{"formula": "MFM capacitor at V = 0 (film: Pca21 HfO2 (111), both electrodes: Ru (0001))", "case": "6 cation planes thick, hcp Ru strained to fit the film, abrupt single-domain model, polarization counted from cubic fluorite, with 1/2 O removed and 1/2 N added for each outermost cation at its top interface, polarized toward the top interface, planes counted from the interface that the polarization points away from", "xc": "r2SCAN+rVV10", "remark": "not checked against measurements", "density of states at the Fermi level in cation plane 1 [per eV per cation]": 0.10, "density of states at the Fermi level in cation plane 2 [per eV per cation]": 0.0050, "density of states at the Fermi level in cation plane 3 [per eV per cation]": 0.00026, "density of states at the Fermi level in cation plane 4 [per eV per cation]": 0.00026, "density of states at the Fermi level in cation plane 5 [per eV per cation]": 0.0054, "density of states at the Fermi level in cation plane 6 [per eV per cation]": 0.097}
{"formula": "Pt(001)/P4mm-BaTiO3(001)/Pt(001) junction in short circuit", "case": "17 cation planes, BaO-terminated, fcc Pt strained to the film, abrupt single-domain model, Pb in place of all the outermost cations at the top interface, polarized toward the top interface, planes counted from the interface the polarization points away from", "xc": "r2SCAN+rVV10", "remark": "not checked against measurements", "density of states at the Fermi level in cation plane 1 [per eV per cation]": 0.014, "density of states at the Fermi level in cation plane 2 [per eV per cation]": 0.016, "density of states at the Fermi level in cation plane 3 [per eV per cation]": 0.00030, "density of states at the Fermi level in cation plane 4 [per eV per cation]": 0.00095, "density of states at the Fermi level in cation plane 5 [per eV per cation]": 7.8e-06, "density of states at the Fermi level in cation plane 6 [per eV per cation]": 6.9e-05}
{"formula": "TiN/Al0.67Sc0.33N/TiN stack in short circuit ((0001)-oriented wurtzite film, Ti-terminated (111) electrodes)", "case": "8 cation planes thick, ordered alloy with zigzag chains of the rarer cation, rock-salt TiN strained to fit the film, abrupt single-domain model, polarized from bottom to top, with one added N atom in the bottom electrode, one per 55 Å², neutral cell, planes counted from the interface that the polarization points away from", "xc": "r2SCAN+rVV10", "remark": "not checked against measurements; the electrode is strained by up to 5.6%; an electrode reconstructed; the added atom left the layer that it was put in", "density of states at the Fermi level in cation plane 1 [per eV per cation]": 0.061, "density of states at the Fermi level in cation plane 2 [per eV per cation]": 0.0068, "density of states at the Fermi level in cation plane 3 [per eV per cation]": 0.00075, "density of states at the Fermi level in cation plane 4 [per eV per cation]": 0.00011, "density of states at the Fermi level in cation plane 5 [per eV per cation]": 0.00021, "density of states at the Fermi level in cation plane 6 [per eV per cation]": 0.0010}
{"formula": "a shorted capacitor of polar (Pca21) Hf0.5Zr0.5O2 (001) between N-ended TiN(111) electrodes", "case": "8 cation planes thick, ordered alloy, rock-salt TiN strained to fit the film, abrupt single-domain model, polarization counted from cubic fluorite, planes counted from the interface that the polarization points away from", "xc": "r2SCAN+rVV10", "remark": "not checked against measurements; an electrode reconstructed", "density of states at the Fermi level in cation plane 1 [per eV per cation]": 0.00021, "density of states at the Fermi level in cation plane 2 [per eV per cation]": 1.1e-05, "density of states at the Fermi level in cation plane 3 [per eV per cation]": 9.4e-07, "density of states at the Fermi level in cation plane 4 [per eV per cation]": 4.5e-07, "density of states at the Fermi level in cation plane 5 [per eV per cation]": 3.5e-06, "density of states at the Fermi level in cation plane 6 [per eV per cation]": 3.2e-05}
{"formula": "w-Al0.67Sc0.33N(0001) capacitor (Nb(111) electrodes, shorted, V = 0)", "case": "8 cation planes thick, ordered alloy with zigzag chains of the rarer cation, bcc Nb strained to fit the film, abrupt single-domain model, planes counted from the interface that the polarization points away from", "xc": "r2SCAN+rVV10", "remark": "not checked against measurements; the electrode is strained by up to 5.3%", "density of states at the Fermi level in cation plane 1 [per eV per cation]": 0.034, "density of states at the Fermi level in cation plane 2 [per eV per cation]": 0.0044, "density of states at the Fermi level in cation plane 3 [per eV per cation]": 0.00057, "density of states at the Fermi level in cation plane 4 [per eV per cation]": 0.00012, "density of states at the Fermi level in cation plane 5 [per eV per cation]": 0.00030, "density of states at the Fermi level in cation plane 6 [per eV per cation]": 0.0015}
{"formula": "MFM capacitor at V = 0 (film: Pca21 HfO2 (001), both electrodes: Pt (110))", "case": "8 cation planes thick, fcc Pt strained to fit the film, abrupt single-domain model, polarization counted from cubic fluorite, polarized from bottom to top, with one O moved from the film's outermost layer into the electrode at the bottom interface, one per 79 Å², neutral cell, planes counted from the interface that the polarization points away from", "xc": "r2SCAN+rVV10", "remark": "not checked against measurements; the electrode is strained by up to 6.2%; an electrode reconstructed; the defect may be spread over several sites", "density of states at the Fermi level in cation plane 1 [per eV per cation]": 0.042, "density of states at the Fermi level in cation plane 2 [per eV per cation]": 0.0038, "density of states at the Fermi level in cation plane 3 [per eV per cation]": 0.00025, "density of states at the Fermi level in cation plane 4 [per eV per cation]": 1.9e-05, "density of states at the Fermi level in cation plane 5 [per eV per cation]": 2.1e-05, "density of states at the Fermi level in cation plane 6 [per eV per cation]": 0.00027}